Formula; Case; Method; Remark; Result
Si36N22C28H54 model of a-SiCN:H at 39 at% H; reaction Si-H + CH3OH → Si-OCH3 + H2 of one molecule with one Si-H bond, at one 1.49 Å bond picked as typical, with the attacked Si bonded to 2 H and 2 C, and the leaving H to 1 Si, with the molecule beside it, before it reacts; r2SCAN+rVV10; the glass is a bond-switching model; "net atomic charge on the attacked Si (Bader) 2.71 e; Bader charge q(H) of the leaving atom -0.67 e; Bader charge of the molecule-derived O -1.17 e; q_Bader(transferred H) 0.59 e"
SiO2 in non-crystalline form; reaction Si-O + H2O → Si-OH + H-O of one molecule with one Si-O bond, at one 1.62 Å bond picked as typical, with the attacked Si bonded to 4 O, and the leaving O to 2 Si at an angle of 128° to the bond, in the product; r2SCAN+rVV10; a learned potential made the glass; "net atomic charge on the attacked Si (Bader) 3.26 e; Bader charge q(O) of the leaving atom -1.46 e; Bader charge of the molecule-derived O -1.47 e; q_Bader(transferred H) 0.66 e"
Si27C18O45H54 model of organosilicate glass (SiCOH) with a methyl-to-silicon ratio of 2:3; reaction Si-O + NH3 → Si-NH2 + H-O of one molecule with one Si-O bond, at one 1.63 Å bond picked as typical, with the attacked Si bonded to 3 O and 1 C, and the leaving O to 2 Si at an angle of 148° to the bond, before the molecule comes; r2SCAN+rVV10; the glass is a bond-switching model; "net atomic charge on the attacked Si (Bader) 3.17 e; Bader charge q(O) of the leaving atom -1.64 e"